Within PET-OMat-S (machine-learned potential), In4GaAl3Sb8 in P-4m2 is found to have a heat of formation of -0.12 eV atom⁻¹.

Within HSE03, lanthanum gallium oxide (La4Ga2O) in I4/mmm is found to have a mean density of states in a window of roughly ±0.2 eV centred on E_F of 0.533 states/eV per atom.

Sc3CoNiZn intermetallic in I4/mmm was studied in DFT (LDA), where its mean density of states in a window of roughly ±0.4 eV centred on E_F equals 0.688 states/eV per atom.

Within DFT-HSE06, bismuth tungsten oxide (Bi2WO6) in Aea2 is found to have a calculated E_gap of 3.30 eV.

Within HISS, molybdenum arsenide (MoAs2) in C2/m is found to have a calculated E_gap of 0.00 eV. In experiments on MoAs2 (C2/m), the band gap is 0 eV (a metal, no gap).

Within DFT-HSE06, lead magnesium tin selenide (Pb2MgSnSe4) in P2/m is found to have a calculated minimum vertical band gap of 0.234 eV.

Within rev-vdW-DF2, silver thallium sulfide (AgTlS) in P4/nmm is found to have an average volume per atom of 23.4 Å3/atom.

Within DFT-r2SCAN, BaIrNiAu intermetallic in R3m (in the BaIrNiCu lattice) is found to have an intrinsic resistivity at 300 K of 18.6 μΩ cm.

GaBNAs in P-6m2 ((0001) in-plane biaxial strain of +0.5%) was studied in evGW@r2SCAN, where its calculated minimum vertical band gap equals 0.609 eV.

Au7Rh intermetallic in Fm-3m was studied in DFT-PBEsol, where its intrinsic resistivity at 300 K equals 11.8 μΩ cm.

3R-MoS2 in R3m (-1% uniaxial strain parallel to [1-100]) was studied in GFN1-xTB (tight binding) (remark: doubtful: it relaxed to a cell whose proportions differ from the given one's by over 8%), where its lowest zone-center optical phonon frequency (negative if imaginary) equals 239.4 cm^-1.

Within DFT-PBEsol, magnesium titanium boride (MgTi2B6) in P6/mmm is found to have a lowest zone-center optical phonon frequency (negative if imaginary) of 298.9 cm^-1, a phonon resistivity ρ_ph perpendicular to c at T = 300 K of 8.776 μΩ cm, a phonon-limited electrical resistivity ρ_c at 300 K of 12.88 μΩ cm, a total EPC strength λ of 0.238 and a mean free path l_e of conduction electrons at 300 K of 16.59 nm.

Sr4Au4As3P in Imm2 (-1.5% biaxial strain in the (001) plane) was studied in DFT-HSE06, where its calculated minimum vertical band gap equals 0.794 eV, its ΔE vs. the undeformed cell equals 2.604 meV per atom and its ⟨σ_∥⟩ (tension positive) equals -1.096 GPa.

K2TaSBr5 in I4mm was studied in r2SCAN+rVV10 (remark: doubtful), where its harmonic average of the effective mass of holes over crystal directions equals 1.103 m_0.

lithium yttrium selenide (LiYSe2) in P-3m1 was studied in LDA+SOC, where its harmonic average of the effective mass of holes over crystal directions equals 0.396 m_0.

B6P2AsSb3 in P3m1 (-2.4% biaxial strain in the (10-10) plane) was studied in r2SCAN+rVV10, where its ΔE vs. the undeformed cell equals 19.00 meV per atom and its ⟨σ_∥⟩ (tension positive) equals -8.761 GPa.

Within DFT-HSE06, TaRh5 intermetallic in Cmmm is found to have a mean density of states in a window of roughly ±0.2 eV centred on E_F of 0.491 states/eV per atom, a G_Hill of 161.4 GPa, a Young's modulus (Voigt–Reuss–Hill average) of 407.2 GPa, a polycrystalline Poisson's ratio ν (Hill average) of 0.261, a polycrystalline P-wave velocity of 6.043 km/s and a transverse wave speed c_T in a polycrystalline solid of 3.435 km/s.

Within HSEsol, NbRuIrMo intermetallic in Pmmm (in the NbRuIrCo lattice) is found to have a calculated E_gap of 0.00 eV.

Ir2Ni4In2BC in I4/mmm was studied in HISS, where its average volume per atom equals 12.2 Å3/atom.

Ti5Cr intermetallic in Cmmm was studied in PBEsol+SOC, where its mean density of states in a window of roughly ±0.2 eV centred on E_F equals 1.303 states/eV per atom.

TiCoCuSn intermetallic in F-43m was studied in vdW-DF2 (remark: without LO-TO splitting), where its highest phonon wavenumber at q = 0 (without LO–TO splitting) equals 188 cm^-1.

Within DFT-PBEsol, SrTaIr2Al in I-4m2 (on the lattice of SrHfIr2Al) is found to have an out-of-plane (c-axis) ρλ product of 19.34 10⁻¹⁶ Ω m².

ordered Zr0.5Ti1.5PbO2 in Amm2 was studied in DFT-r2SCAN, where its mean density of states in a window of roughly ±0.4 eV centred on E_F equals 0.553 states/eV per atom, its degree of spin polarisation around E_F equals 67.53 %, its highest Γ-point phonon frequency of the simulation cell equals 613.0 cm^-1, its largest on-site spin moment equals 0.795 μ_B and its mixing energy relative to Zr2PbO2 and Ti2PbO2 in the I4/mmm structure equals -0.994 meV per atom.

ordered Sn0.5Ge0.2Si0.3 in Imm2 ((100) in-plane biaxial strain of -0.8%) was studied in DFT-r2SCAN, where its calculated E_gap equals 0.00 eV.

lanthanum copper germanide (LaCuGe3) in I4mm was studied in DFT-r2SCAN, where its intrinsic resistivity at 300 K equals 21.4 μΩ cm.

Within DFT-PBEsol, Mo2Co5Pt intermetallic in Amm2 is found to have a mixing energy relative to MoCo3 and MoPt3 in the P63/mmc structure of 14.10 meV per atom, a polycrystalline Poisson's ratio ν (Hill average) of 0.296, a polycrystalline P-wave velocity of 6.273 km/s, a transverse wave speed c_T in a polycrystalline solid of 3.376 km/s and a Debye temperature Θ_D from the average sound velocity of 492.8 K.

Within PET-MAD-S 1.6 (machine-learned potential), scandium bismuth telluride (Sc4BiTe4) in C2/m is found to have a G_Hill of 30.53 GPa, a Young's modulus (Voigt–Reuss–Hill average) of 74.03 GPa, a polycrystalline Poisson's ratio ν (Hill average) of 0.212, a polycrystalline P-wave velocity of 3.795 km/s, a transverse wave speed c_T in a polycrystalline solid of 2.294 km/s and a Debye temperature Θ_D from the average sound velocity of 246.9 K.

Within DFT (LDA), LaHfIr2 in P4/mmm is found to have a heat of formation of -0.76 eV atom⁻¹.

Within r2SCAN-L, Cd2AsAt in I-42d is found to have an electron band mass of 0.06 m_0.

Within r2SCAN+SOC, titanium niobium germanide (TiNbGe4) in F222 is found to have an average volume per atom of 16.0 Å3/atom.

MoPt3 intermetallic in I4/mmm was studied in DFT (LDA), where its mean density of states in a window of roughly ±0.2 eV centred on E_F equals 0.778 states/eV per atom and its average Fermi velocity equals 4.249 10⁵ m/s.

Within DFT-r2SCAN, Ga5NP4 in I-4 is found to have an average volume per atom of 18.1 Å3/atom.